Simulation summary

When a surface Ti atom (bonded to 5 O, and to N of the adsorbate; 0.7 Å below the adsorbate-free surface's top heavy atom; one of 2 alike) beside intact adsorbed SiMe2(NMe2)2 on clean anatase TiO₂(101) surface (surface coverage 0.86 nm⁻²) is calculated with r2SCAN on r2SCAN+rVV10 geometries (remark: less sure, as electrons probably drifted into a level that the hole pulls down), the atoms-in-molecules (AIM) charge on Ti with the core vacancy present and its charge counted is 2.06 e.